VSnAs2Cl2 (space group P2/m), at 0.5 GPa | rVV10 | atomic volume 22.6 Å^3/atom
WMoAl10 (space group P312, No. 149), at 4 GPa | DFT-r2SCAN | atomic volume 14.7 Å^3/atom
Ti2VS2Se4 (space group P3m1, No. 156), -0.75% uniaxial strain along [1-100] | PBE+D3(BJ) | atomic volume 19.0 Å^3/atom
LaAl2TiO6 (space group P3m1, No. 156) | DFT-PBE | atomic volume 10.9 Å^3/atom